Simulation summary

solid Zr(hmds)(C5H5)Cl2, molecular crystal, space group P-1, 2 formula units per primitive cell, hypothetical packing copied from the Ti analogue
functional: rev-vdW-DF2
mean Zr-Cl bond length: 2.412 Å
mean Zr-N bond length: 2.042 Å
mean Zr-C bond length: 2.528 Å
shortest intermolecular C-C contact: 3.24 Å
shortest intermolecular Cl-H contact: 2.79 Å
shortest intermolecular H-H contact: 2.25 Å

solid Zr(C5Me5)(iPr-famd)Cl2, molecular crystal, space group P212121, 4 formula units per primitive cell, an ordered model of a disordered crystal
functional: rev-vdW-DF2
mean Zr-Cl bond length: 2.451 Å
mean Zr-N bond length: 2.230 Å
mean Zr-C bond length: 2.511 Å
shortest intermolecular C-H contact: 2.66 Å
shortest intermolecular Cl-H contact: 2.72 Å
shortest intermolecular H-H contact: 2.15 Å